- Cs2SrSn2S4 (space group C2/m, #12), substitutional Al impurity at the Sn site (Al_Sn), 1/6 substitution: PBEsol+D3(BJ) (remark: doubtful: it includes the strain energy of another functional's geometry) substitution energy -0.50 eV
- C14 MgIr2, neutral Ir-site vacancy (V_Ir) (12-fold site), 36-atom supercell: optPBE-vdW density of states within about 0.4 eV of the Fermi level 0.709 states/eV per atom
- ordered W0.75Mo0.25STe, nanosheet: HISS electron affinity 3.63 eV
- VSe2 (space group Cmcm, #63): HSE06+D3(BJ) magnetic moment 0.33 μB/atom